Simulation summary

| Compound | Space group | Case | Theory | Remark | Result |
|---|---|---|---|---|---|
| Ti2SiTe6 | C2/m | +1% biaxial strain in the (001) plane | PBE+D3(BJ) | doubtful | elastic strain energy 1.620 meV/atom |
| elemental selenium | P3121 | -2.4% (0001) biaxial strain | PBE+D3(BJ) | - | elastic strain energy 3.241 meV/atom; avg. in-plane stress (+ = tension) -0.883 GPa |
| GaInPSb | P3m1 | +2.4% (0001) biaxial strain | DFT (PBEsol) | - | elastic strain energy 11.90 meV/atom; avg. in-plane stress (+ = tension) 2.893 GPa |
| 4H diamond (carbon) | - | +1.6% uniaxial deformation along [0001] | Tersoff (force field) | - | elastic strain energy 5.714 meV/atom; uniaxial tensile stress (negative in compression) 19.87 GPa |
| Ge2P2Te | - | atomically thin sheet, biaxial strain ε∥ = +1.2% | PW91 | - | elastic strain energy 3.311 meV/atom; mean in-plane 2D stress (positive = tensile) 1.832 N/m |
| In6As5Sb | Pm | [010]–[100] shear strain: +4.5% | r2SCAN meta-GGA | - | elastic strain energy 5.387 meV/atom; shear stress τ 1.315 GPa |
| SnWO5 | Pm | +1.5% biaxial strain in the (010) plane | DFT (PBE) | - | elastic strain energy 4.815 meV/atom; avg. in-plane stress (+ = tension) 3.740 GPa |
| Fe4LaP12 | Im-3 | -2.4% axial strain along [111] at fixed cross-section | DFT (PBE) | doubtful | elastic strain energy 8.270 meV/atom |
| Sc2MgC2 | P-6m2 | +0.5% (0001) biaxial strain | revTPSS | - | elastic strain energy 0.347 meV/atom; avg. in-plane stress (+ = tension) 1.170 GPa |
| Rb2ClBr | P4/mmm | +1.5% (001) biaxial strain | DFT (PBE) | - | elastic strain energy 1.815 meV/atom; avg. in-plane stress (+ = tension) 0.553 GPa |
| Mo2W2S3Te5 | Pm | -3.6% (001) biaxial strain | rev-vdW-DF2 | doubtful | elastic strain energy 38.63 meV/atom |
| GeSc2Se2Te2 | I-4m2 | +1.5% uniaxial deformation along [100] | DFT (PBE) | - | elastic strain energy 1.901 meV/atom; uniaxial tensile stress (negative in compression) 1.652 GPa |